## elementary step CHC* + * → C2* + H* on Ru(10-11)
RPBE//rev-vdW-DF2 results
activation barrier relative to the adsorbed reactant: 1.49 eV